Simulation summary

Q: What does r2SCAN+U give for a (10-2)-oriented monoclinic Ba4FeNbO8 surface (space group P21/c)?
A: The surface energy is 0.75 J/m².